| Compound | Space group | System | Theory | Theoretical lowest direct band-gap energy E_dir [eV] |
|---|---|---|---|---|
| monoclinic Cu3In2AlO6 | C2/m, #12 | (010) plane strained biaxially by +4.5%, remaining dimensions unchanged | PBE | 0.752 |